Calculated properties

| crystal | system | functional | calculated minimum direct band gap [eV] |
|---|---|---|---|
| K2NiF4-type barium orthostannate | +3% biaxial strain in the (001) plane | HSE06@PBE | 4.468 |